Computed values

SrNb5O8 (strontium niobium oxide) (P4/m) | MS1 | D(E) averaged from about 0.4 eV below to about 0.4 eV above E_F: 0.166 states/eV per atom
intermetallic MgPt6Sn (P4/mmm), neutral Mg-on-Sn antisite defect, 32-atom host supercell | HISS | D(E) averaged from about 0.4 eV below to about 0.4 eV above E_F: 0.506 states/eV per atom
intermetallic Sc3Pd2Cu (P-3m1), Hf atom occupying a Sc lattice site (next to 1 Cu and 7 Pd), site fraction 1/18 | DFT-r2SCAN | D(E) averaged from about 0.4 eV below to about 0.4 eV above E_F: 0.676 states/eV per atom
HfSbSe4 (C2/m), neutral Sb-on-Hf antisite defect, 36-atom host supercell | TASK | D(E) averaged from about 0.4 eV below to about 0.4 eV above E_F: 0.301 states/eV per atom